Simulation summary

DD-r2SCAN predicts that substitutional phosphorus on the silicon site neighboring substitutional carbon on the oxygen site in alpha-quartz SiO₂ [P3₂21, No. 154] (net spin 2 μB at charge +1 and 1 μB at charge 0) (remark: such values missed their lab check) has a relaxation energy in charge state +1, from the equilibrium geometry of charge state 0 of 1.38 eV, a Huang–Rhys factor in charge state +1, starting from the geometry of charge state 0 of 22, a ħω_eff, charge state q = +1, along the +1/0 configuration coordinate of 53 meV, a relaxation energy in charge state 0, from the equilibrium geometry of charge state +1 of 1.41 eV, a Huang–Rhys factor in charge state 0, starting from the geometry of charge state +1 of 22 and a ħω_eff, charge state q = 0, along the +1/0 configuration coordinate of 55 meV.
DD-r2SCAN predicts that substitutional lithium on the gallium site neighboring substitutional boron on the gallium site in GaN (net spin 0 μB at charge 0 and 1 μB at charge -1) (remark: the same atoms are lower as another defect; a lower electronic state was found; from an extrapolated curve; such values missed their lab check) has a relaxation energy in charge state -1, from the equilibrium geometry of charge state 0 of 3.42 eV.
HISS predicts that Li on Mg's site in MgO [Fm-3m] (net spin 1 μB at charge 0 and 0 μB at charge -1) (remark: from an extrapolated curve; such values missed their lab check) has a relaxation energy in charge state 0, from the equilibrium geometry of charge state -1 of 1.26 eV and a Huang–Rhys factor in charge state 0, starting from the geometry of charge state -1 of 19.
r2SCAN gives substitutional sodium on the indium site in InP (net spin 0 μB at charge 0 and 1 μB at charge -1) (remark: the spin is unsure; one charge would lose its carrier to a band; from an extrapolated curve; such values missed their lab check) a relaxation energy in charge state 0, from the equilibrium geometry of charge state -1 of 0.34 eV and a relaxation energy in charge state -1, from the equilibrium geometry of charge state 0 of 1.66 eV.